First-principles data

At the r2SCAN meta-GGA level, MnPt$_2$Rh$_5$ (#139) shows a Mn–Rh nearest-neighbor distance of 2.67 angstrom, a shortest Rh–Rh bond length of 2.67 angstrom and a shortest Pt–Pt bond length of 2.71 angstrom.
At the HSE06 hybrid DFT level, Li$_2$NiO$_3$ (#12) shows a theoretical smallest direct band-gap energy E$_g$,dir of 3.17 eV and a theoretical E$_g$ (with SOC) of 2.88 eV.